DFT results

BaCaBi2S4F2, sheet by DFT (PBE) (remark: doubtful: the cell and its end members may not have kept one structure) -> mixing energy relative to isostructural CaBiS$_{2}$F and BaBiS$_{2}$F sheets 12.18 meV atom⁻¹